With HSE06, we obtain for Cu3Au-type PtCu$_3$ ([110] axis strained uniaxially by -1.5%) a calculated band gap of 0.00 eV. In the lab, unstrained PtCu3 (ordered L1_2, Pm-3m) shows a band gap of 0 eV (metallic, no gap). With r2SCAN+rVV10, we obtain for Co$_3$PtGe$_4$ (C2/m) (lattice fixed to that of Co$_3$NiGe$_4$) a calculated band gap of 0.00 eV. Calculations on In$_2$AlAs$_3$ (Cmcm) with HSE06 yield a calculated band gap of 0.00 eV. With PBE0, we obtain for CdTeMoO6 (P-421m) (+2% uniaxial strain along [110]) a calculated band gap of 5.02 eV. Measurements on unstrained CdTeMoO6 (tetragonal, P-421m) find a band gap of 3.59 eV. With rSCAN, we obtain for hexagonal BN ([1$\bar{1}$00] axis strained uniaxially by -2.4%) a calculated band gap of 4.17 eV. In experiments on unstrained BN (hexagonal, P63/mmc), the band gap is 6.4 eV (approximate). Calculations on Na2AuBi3ZrS8 (C2/m) (on the lattice of Na2AgBi3ZrS8) with HSE06 yield a calculated band gap of 0.76 eV. With rev-vdW-DF2, we obtain for Y$_2$Sc$_2$O (P4/mmm) (under 6 GPa) a calculated band gap of 0.00 eV. Calculations on Ag$_2$InGaSeTe$_3$ (Cm) (Cm configuration, 50% heteroatomic pairs) with HSE06 yield a calculated band gap of 0.48 eV. Calculations on AmP (R$\bar{3}$m) with HSE06 (remark: not the ground state) yield a calculated band gap of 0.00 eV. With HSE06, we obtain for ilmenite-type ZnGeO3 (R-3) (-1.5% biaxial strain in the (11-20) plane) a calculated band gap of 4.47 eV. With GW (G0W0@r2SCAN), we obtain for C$_{10}$H$_{16}$N$_2$O$_8$Pd (P1) (under 1.5 GPa) a calculated band gap of 5.42 eV. With HSE06, we obtain for La$_3$LuTe$_2$SeS (Pm) a calculated band gap of 0.00 eV.